{"formula": "monoclinic YSc2Al3N6", "sg": "Cm, no. 8", "xc": "PET-OMat-S+D3(BJ) (machine-learned potential)", "ΔE_f [eV/atom]": -1.53}
{"formula": "PbSnO3", "sg": "Amm2", "xc": "r2SCAN+rVV10", "remark": "doubtful: it includes the strain energy of another functional's geometry", "ΔE_f [eV/atom]": -1.72}
{"formula": "orthorhombic MgNiF4", "sg": "Cmmm, no. 65", "xc": "DFT (PBE)", "ΔE_f [eV/atom]": -2.63}
{"formula": "monoclinic PtPdSe4", "sg": "P21/c, no. 14", "xc": "rev-vdW-DF2", "ΔE_f [eV/atom]": -0.24}
{"formula": "rhombohedral ordered In0.5GaAl0.5O3", "sg": "R3, no. 146", "xc": "DFT (LDA)", "remark": "doubtful: it includes the strain energy of another functional's geometry", "ΔE_f [eV/atom]": -2.37}
{"formula": "monoclinic La2GeSiO7", "sg": "Cm, no. 8", "xc": "DFT (r2SCAN)", "ΔE_f [eV/atom]": -3.09}
{"formula": "RuNiAl2", "sg": "Fm-3m", "xc": "DFT (PBEsol)", "ΔE_f [eV/atom]": -0.67}
{"formula": "orthorhombic LiPb2C4", "sg": "Amm2, no. 38", "xc": "DFT (r2SCAN)", "remark": "doubtful: it includes the strain energy of another functional's geometry", "ΔE_f [eV/atom]": 0.65}
{"formula": "monoclinic Mn3WP2As2", "sg": "Pm, no. 6", "xc": "DFT (LDA)", "remark": "doubtful: it includes the strain energy of another functional's geometry", "ΔE_f [eV/atom]": -0.39}
{"formula": "WGeSi", "sg": "I4mm", "xc": "DFT (PBEsol)", "ΔE_f [eV/atom]": -0.21}
{"formula": "HfZr2VN4", "sg": "Pmm2", "xc": "rSCAN", "remark": "doubtful: it includes the strain energy of another functional's geometry", "ΔE_f [eV/atom]": -1.81}
{"formula": "cubic CuAl5S8", "sg": "F-43m, no. 216", "xc": "DFT (r2SCAN)", "ΔE_f [eV/atom]": -1.19}
{"formula": "orthorhombic PbZrO3", "sg": "Amm2, no. 38", "xc": "DFT (LDA)", "remark": "doubtful: it includes the strain energy of another functional's geometry", "ΔE_f [eV/atom]": -2.77}
{"formula": "cubic PbTiO3", "case": "Pmmm initial structure", "xc": "DFT (PBEsol)", "ΔE_f [eV/atom]": -2.39, "observed": "PbTiO3 (macedonite, P4mm): formation enthalpy = -2.4847 eV/atom (298.15 K)"}
{"formula": "orthorhombic Ba2ZnBi2", "sg": "Ibam, no. 72", "xc": "DFT (PBEsol)", "ΔE_f [eV/atom]": -0.78}
{"formula": "monoclinic YSc3InN5", "sg": "Cm, no. 8", "xc": "DFT (PBEsol)", "ΔE_f [eV/atom]": -1.56}